Simulation summary

We ran rev-vdW-DF2 on GeBi2Sb2Te7 in P3m1 (+2.25% shear, axes [1-100] and [0001]) and found that its ΔE vs. the undeformed cell is 1.680 meV atom⁻¹ and its shear stress τ is 0.753 GPa.
We ran EAM (force field) on NiPdPtFe in Pmmm (-3.6% biaxial strain parallel to (001)) and found that its ΔE vs. the undeformed cell is 20.99 meV atom⁻¹ and its ⟨σ_∥⟩ (tension positive) is -7.795 GPa.
When a two-dimensional (2D) nanosheet of VMoS4 (in-plane uniaxial ε = +1.6%, ⊥ shortest lattice translation) is calculated with SevenNet-l3i5 (machine-learned potential), the ΔE vs. the undeformed cell is 2.059 meV atom⁻¹ and the uniaxial stress as force per unit width (positive for tension) is 1.420 N/m.
When Ag6TeSe5 in P3m1 (-4.5% biaxial strain in the (0001) plane, other dimensions held) is calculated with MACE-MPA-0 (machine-learned potential), the ΔE vs. the undeformed cell is 29.18 meV atom⁻¹ and the ⟨σ_∥⟩ (tension positive) is -4.401 GPa.
We ran r²SCAN on monoclinic BaBiO3 in C2/m (+2.4% biaxial strain in the (010) plane, other dimensions held) and found that its ΔE vs. the undeformed cell is 14.94 meV atom⁻¹ and its ⟨σ_∥⟩ (tension positive) is 6.011 GPa.
We ran r²SCAN+D3(BJ) on orthorhombic Sb2Se3 in Pnma (-1.5% biaxial strain parallel to (100)) and found that its ΔE vs. the undeformed cell is 3.027 meV atom⁻¹ and its ⟨σ_∥⟩ (tension positive) is -1.156 GPa.
When InCu2ScO4 in C2/m ((010) biaxial strain, ε_∥ = -4.5%, ε_⊥ = 0) is calculated with LDA, the ΔE vs. the undeformed cell is 74.83 meV atom⁻¹ and the ⟨σ_∥⟩ (tension positive) is -22.84 GPa.
When rock-salt NaF in Fm-3m (under uniaxial strain of -1% in the [110] direction) is calculated with vdW-DF-cx, the ΔE vs. the undeformed cell is 0.283 meV atom⁻¹ and the longitudinal stress in uniaxial tension (+) or compression (−) is -0.717 GPa.
When TiCs3F7 in P4/mbm (+1.2% biaxial strain parallel to (001)) is calculated with GGA-PBE, the ΔE vs. the undeformed cell is 0.444 meV atom⁻¹ and the ⟨σ_∥⟩ (tension positive) is 0.276 GPa.
When rhombohedral MoS2 (+1.5% biaxial strain parallel to (0001)) is calculated with LDA, the ΔE vs. the undeformed cell is 6.850 meV atom⁻¹ and the ⟨σ_∥⟩ (tension positive) is 4.274 GPa.
When ordered W0.25Mo0.75Te2 in Pmm2 (+4.5% shear, axes [010] and [001]) is calculated with rev-vdW-DF2, the ΔE vs. the undeformed cell is 3.166 meV atom⁻¹ and the shear stress τ is 0.827 GPa.
We ran rVV10 on PtHfSe4 in P2/m ((100) biaxial strain, ε_∥ = +1%, ε_⊥ = 0) and found that its ΔE vs. the undeformed cell is 1.932 meV atom⁻¹ and its ⟨σ_∥⟩ (tension positive) is 1.261 GPa.